First-principles data

DFT (r2SCAN) predicts that ScTi$_4$S$_5$ (C2) has an atomic volume of 15.5 Å3/atom. r²SCAN+rVV10 gives NaSbS$_2$ (Cc) a total magnetic moment per atom of 0.00 μB/atom. derived from G0W0 from HSE06 predicts that cubic perovskite CsCdBr3 (Pm-3m) (start: HSE06) has an E$_g$(G0W0) − E$_g$(HSE06) of 1.17 eV. DFT (PBEsol) predicts that RbOH·2H$_2$O (P4mm) has a ρ of 2.61 g/cm^3.